First-principles data

HSE06 on r²SCAN geometries gives an O atom (neighbours Ga at 1.88 Å (which has 4 O), Ga at 2.00 Å (5 O), In at 2.18 Å (5 O), In at 2.28 Å (5 O); 2.24 Å from the defect) at an O vacancy (charge 0; the missing O was bonded to 3 In; nearest metals In at 1.7 Å, In at 2.1 Å, In at 2.4 Å, Ga at 2.9 Å and Ga at 3.5 Å) in a-InGaZnO₄ obtained at a quenching rate of 3 K ps⁻¹ (remark: such values missed their lab check; a learned potential made the glass) a C_Q (e²qQ/h) of ¹⁷O of -2.72 MHz and an asymmetry parameter of the nuclear quadrupole interaction of 0.34.